First-principles data

- amorphous HfO2 surface with OH at an areal density of 6.7 nm⁻², surface Hf atom (bonded to 6 O, and to Cl of the adsorbate; 3.1 Å below the adsorbate-free surface's top heavy atom) beside the adsorbed product of the step O-H* + O-HfCl3* → (O)2HfCl2* + HCl (earlier: HfCl4 binds at O-H and loses Cl as HCl), adsorbed at a surface density of 0.84 × 10¹⁴ per cm²: r²SCAN ΔSCF on r²SCAN+rVV10 geometries (remark: its lab check passed, but had no case like this; one small patch, and a learned potential made the glass; its calibration, in a metal, may not carry over; the product may have lower forms; less sure for a transition metal in a compound) Hf 4f7/2 binding energy (referenced to the vacuum level of the adsorbate-free surface, calibrated to one measured line) 20.95 eV